Simulation summary

Compound, Case, Functional, Smallest Cl-Ti-MeCp angle [degrees], Largest Cl-Ti-MeCp angle [degrees]
gaseous Ti(MeCp)Cl3⁺, "doublet, cation of: trichloro(methylcyclopentadienyl)titanium", ωB97X-D3(BJ), 108, 114